Calculated properties

When a randomly mixed alloy of La₂Sn₁.₈Zr₀.₂O₇ (space group No. 227) is calculated with r2SCAN meta-GGA, the E_mix is 0.6 meV atom⁻¹, the alloy interaction parameter is 0.036 eV per shared site, the density is 6.67 g/cc and the relative excess volume V^E/V_Vegard is 0.0 %. We ran r2SCAN meta-GGA on a randomly mixed alloy of (W₀.₇₅Fe₀.₂₅)₂B (space group No. 140) (remark: The cell didn't keep the structure that is given, since the atoms of one kind of site moved 0.16 Å together, so its values are those of a distorted form) and found that its E_mix is 70.9 meV atom⁻¹, its alloy interaction parameter is 0.567 eV per shared site, its net spin magnetization is 0.40 Bohr magnetons per atom, its density is 14.96 g/cc and its relative excess volume V^E/V_Vegard is 1.9 %.